First-principles data

Crystal & Space group & Functional & Theoretical band gap [eV] \\
\hline
CsCrO3F & Cc & hybrid DFT (HSE06) & 4.44 \\